Computed values

harmonic transition-state theory on rev-vdW-DF2 predicts that the Rh(cod)(Cp)* → Rh(cyclo-CCH₂CH₂CHCHCH₂CH₂CH)(Cp)* + H* step on Rh(211) (cod: 1,5-cyclooctadiene) (remark: this method missed its lab check on barriers; an adsorbate's ring lies on the surface, and has nearly left its metal) has a log₁₀ of the forward rate constant kf (s⁻¹) at 200 °C of 10.4, a log₁₀ of the forward rate constant kf (s⁻¹) at 300 °C of 10.9, a log₁₀ of the forward rate constant kf (s⁻¹) at 400 °C of 11.2 and a log10 kb (s⁻¹ per site, unit coverages) at 300 °C of -4.1. harmonic transition-state theory on RPBE//rev-vdW-DF2 gives the reaction Ru(C6H6)(chd)* → Ru(chd)* + C6H6* on Ru(10-15) precovered with 5.9 CO per nm² (1.69 nm² cell, chd: 1,3-cyclohexadiene) (remark: an adsorbate's ring lies on the surface, and has nearly left its metal; the barrier may be too high, as the path starts above the reactants' lowest state; may be too fast, as any rise to the separated fragments isn't counted) a log₁₀ of the forward rate constant kf (s⁻¹) at 200 °C of 7.3, a log₁₀ of the forward rate constant kf (s⁻¹) at 300 °C of 8.3 and a log₁₀ of the forward rate constant kf (s⁻¹) at 400 °C of 9.0. harmonic transition-state theory on r2SCAN+rVV10//rev-vdW-DF2 predicts that the reaction SiH3N(CH3)2* → SiH2N(CH3)2* + H* on Si-terminated CoSi2(111) precovered with 3.6 N(CH3)2 per nm² (1.12 nm² cell) (remark: the same calculation in rev-vdW-DF2 missed its lab check on clean surfaces' barriers; may be too fast, as any rise to the separated fragments isn't counted) has a log₁₀ of the forward rate constant kf (s⁻¹) at 200 °C of 3.8, a log₁₀ of the forward rate constant kf (s⁻¹) at 300 °C of 5.1, a log₁₀ of the forward rate constant kf (s⁻¹) at 400 °C of 6.1 and a log10(reaction probability per collision from the gas) at 300 °C, site blocking by the layer ignored of -7.1.